* Zr2Ti3VO2 (Imm2), -1.2% uniaxial strain along [010]: r²SCAN+D3(BJ)+SOC volume 14 Å^3/atom
* tetragonal Mg-La-Y compound MgLa$_2$Y (P4mm), -1.6% biaxial strain in the (001) plane: r²SCAN volume 33 Å^3/atom
* Sn4SSeTe2 (R3m), +1.2% biaxial strain in the (11-20) plane: optB88-vdW volume 32 Å^3/atom
* LiZrRuBi (F-43m): SCAN+rVV10 volume 17 Å^3/atom
* tetragonal Cs$_3$AuCl$_2$ (cesium gold chloride) (I4/mmm): GGA-PBEsol volume 42 Å^3/atom
* orthorhombic Ta-Pt-Pd compound Ta$_2$PtPd (Cmmm): PET-MAD-S 1.6 (machine-learned potential) volume 16 Å^3/atom
* TiSn2S2Se4 (C2/m): r²SCAN+D3(BJ) volume 24 Å^3/atom
* L21 HfNi$_2$Al: HISS volume 14 Å^3/atom